Simulation summary

Calculations on Mg$_3$Al$_2$Si$_3$O$_{12}$ garnet with PBE0 yield a theoretical energy band gap of 7.8 eV. Measurements on it find a band gap of 8.7 eV (pyrope, 300 K, normal-incidence specular reflectance).